amorphous 1:4:1 indium-gallium-zinc oxide, Ga atom (bonded to 4 O; 3.77 Å from the defect) at interstitial H (charge +1; as a hydroxyl; nearest metals Ga at 2.5 Å, Ga at 2.6 Å, Ga at 2.6 Å, Ga at 3.1 Å and Ga at 3.2 Å); HSE06 on r²SCAN geometries (remark: such values missed their lab check; a learned potential made the glass); C_Q(⁷¹Ga): 16.9 MHz